Calculated properties

When Cu substituting for Fe (13-fold site) in Fe2Si (space group P-62m) (1 in 18) is calculated with DFT-r2SCAN, the DOS within ~0.4 eV of EF is 0.459 states/eV per atom, the spin polarization near EF is -62.02 %, the total spin moment per cell is 35.98 μB and the largest atomic spin magnetic moment is 2.644 μB.